Computed values

## fluorite-type PtSn₂
WC results
density of states within about 0.2 eV of the Fermi level: 0.356 states/eV per atom
mean Fermi velocity: 8.765 10⁵ m/s